First-principles data

1. tetragonal BeZnS2 in I-42d, carriers: both: PBEsol, with HSE06's band energies momentum relaxation time of holes 29 fs, size of the Seebeck coefficient with 10¹⁸ holes per cm³, by that model 500 μV/K, acoustic phonons' share of the holes' resistance, to the nearest 5% 10 %, holes' density-of-states mass on HSE06's bands 1.19 mₑ, ambipolar mobility 90 cm²/(V s)
2. BaSn2Te3 in P-3m1, carriers: both: PBEsol, with HSE06's band energies momentum relaxation time of holes 27 fs, size of the Seebeck coefficient with 10¹⁸ holes per cm³, by that model 300 μV/K, acoustic phonons' share of the holes' resistance, to the nearest 5% 0.00 %, holes' density-of-states mass on HSE06's bands 0.25 mₑ, ambipolar mobility 215 cm²/(V s)